HSE12 run on orthorhombic Ag5Cu4(010) surface in No. 42, 11.8 Å thick layer finished: calculated E_g = 0.00 eV
hybrid DFT (HSE06) run on tetragonal Sc4CoCu3(110) surface in No. 123, 8.9 Å thick layer finished: total magnetic moment per atom = 0.07 μB per atom
hybrid DFT (HSE06) run on trigonal Ti2AgCu3 in No. 156 (remark: doubtful: it includes the strain energy of another functional's geometry) finished: E_f = 0.19 eV/atom
hybrid DFT (HSE06) run on tetragonal GaSiTe4 in No. 82, I_Te defect, sublattice concentration 1/20 (remark: doubtful: it includes the strain energy of another functional's geometry) finished: substitution energy = -0.72 eV
DFT (r2SCAN) run on monoclinic BaPtPd2 in No. 12, neutral N_i defect, 36-atom supercell finished: maximum change in position of a host atom = 0.228 Å
hybrid DFT (HSE06) run on Ti4Zr2C5 in R-3m, neutral Zr-on-Ti antisite (site 1 of 2), 33-atom cell finished: average DOS within approximately ±0.4 eV of the Fermi level = 0.372 states/eV per atom
MGGAC run on SrIrZn2 in P63/mmc, (10-10) surface, 11.2 Å film finished: average DOS within approximately ±0.2 eV of the Fermi level = 0.391 states/eV per atom
r²SCAN+D3(BJ) run on monoclinic H4MnS2Cl2 in No. 12 finished: average nearest-neighbor distance around S (CN = 2) = 1.343 Å
r²SCAN+SOC run on tetragonal Tl2ZnSiTe4 in No. 121 finished: m_e* = 0.50 m_e
rVV10 run on monoclinic Ta2CrSe6 in No. 12, nanosheet, layer count 1 finished: average nearest-neighbor distance = 2.554 Å, vertical height h between the lowest and highest atoms = 3.215 Å, length of lattice vector a = 3.562 Å, cell length b = 18.41 Å
DFT (r2SCAN) run on monoclinic Ga4B3As7 in No. 8, neutral Va_As defect (site 6 of 7), 42-atom supercell finished: mean radial displacement of the defect's first coordination shell (positive outward) = -0.623 Å, maximum change in position of a host atom = 2.542 Å
DFT-PBEsol run on rhombohedral IrAlF6 in No. 148, neutral Va_Ir defect, supercell size: 32 atoms, reference: pure elements finished: energy of formation = 2.91 eV
hybrid DFT (HSE06) run on monoclinic AgOF(010) surface in No. 12, 4.8 Å thick layer finished: electron affinity (EA) = 5.66 eV
DFT (r2SCAN) run on cubic VCo3Se4 in No. 215 finished: length of lattice vector a = 5.298 Å
r²SCAN+rVV10 run on orthorhombic TiMo in No. 59 finished: E_f = -0.08 eV/atom
DFT-PBEsol run on tetragonal SrCu4As2 in No. 136, neutral Va_Sr defect, supercell size: 28 atoms, reference: pure elements finished: energy of formation = 3.30 eV
DFT (LDA) run on trigonal SnGe2SSe2 in No. 156, Ga_Sn defect (next to 3 S and 3 Se), 25% Ga doping finished: calculated gap between the highest occupied and lowest unoccupied levels = 0.000 eV
DFT (r2SCAN) run on monoclinic Ta3W2Mo3P8 in No. 6, neutral W_Ta defect (site 2 of 3), supercell size: 32 atoms, reference: pure elements finished: energy of formation = 1.15 eV
BLYP run on orthorhombic ordered GaP0.6As0.4(100) surface in No. 44, 7.8 Å thick layer finished: calculated E_g^dir = 1.253 eV [lab value: GaP0.6As0.4 (alloy, F-43m): smallest direct gap = 2.16 eV (polycrystal, 1e+17 carriers per cm³, 300 K, electroreflectance)]
HSE06+D3(BJ) run on TaWS2Se2 in R3m, Br substituting for Se (next to 3 W), 1 in 8 finished: substitution energy = 0.70 eV
hybrid DFT (HSE06) run on tetragonal ordered MgS0.5Te0.5(110) surface in No. 122, 4.3 Å thick layer finished: calculated E_g^dir = 4.118 eV
hybrid DFT (HSE06) run on triclinic Ti2TaAl9 in No. 2, Si_Al defect (site 3 of 4), sublattice concentration 1/18 finished: substitution energy = -0.03 eV
DFT (r2SCAN) run on orthorhombic Ti2ZnO(001) surface in No. 63, 4.1 Å thick layer finished: vacuum work function = 3.53 eV
hybrid DFT (HSE06) run on GeSe in Imm2, (100) surface, 11.3 Å film finished: specific surface energy = 0.32 J/m²